Hf4N3 in R3m, (11-20) surface, 6.4 Å film by r²SCAN → calculated energy gap 0.00 eV
Mg2Pb, (110)-cut slab, ~10 Å thick, outermost Pb replaced by Si by r²SCAN (remark: doubtful: the gap is so narrow that the bands may be crossed or inverted) → calculated energy gap 0.13 eV
In3As2Sb in P3m1, (11-20) surface, 8.8 Å film by HSE03 → calculated energy gap 1.23 eV
trigonal C2Si in P3m1, (11-20)-oriented surface, 7.4 Å thin film by HSE03 → calculated energy gap 0.00 eV